DFT results

compound	symmetry	system	functional	result
CaKO₄RbSn	P2/m	-	DFT (r2SCAN)	softest optical mode frequency at q = 0 (negative if unstable) 76.78 cm-1; one-third of the trace of the high-frequency dielectric tensor 3.409; zero-frequency electronic refractive index (directional average) 1.847
Pd2CuSn4	R-3m	at 3 GPa	DFT (r2SCAN)	softest optical mode frequency at q = 0 (negative if unstable) 55.08 cm-1